Calculated properties

When a C atom (in a molecule with no bond to the surface; bonded to 3 H and C; 2.9 Å above the adsorbate-free surface's top heavy atom) of intact adsorbed (3-aminopropyl)triethoxysilane on a-SiO2 functionalized with OH at 4.1 groups/nm² (0.69 nm⁻² coverage) is calculated with r²SCAN ΔSCF on r²SCAN+rVV10 geometries (remark: not checked against measurements; one small patch, and a learned potential made the glass; the surface is metastable, as it has a lower form), the core-level C 1s binding-energy shift (relative to C bonded to 3 H and C in gaseous APTES) is 0.70 eV, the initial-state part of the C 1s shift (relative to C bonded to 3 H and C in gaseous APTES) is 1.18 eV and the final-state (screening) part of the C 1s shift (relative to C bonded to 3 H and C in gaseous APTES) is -0.48 eV.